DFT results

the Bethe-Salpeter equation for an X-ray absorption spectrum (on r2SCAN's bands) run on boron triiodide (P63/m, hexagonal) finished: BSE-calculated cross-section σ at the first peak of the boron K-edge NEXAFS spectrum = 8.00 Mb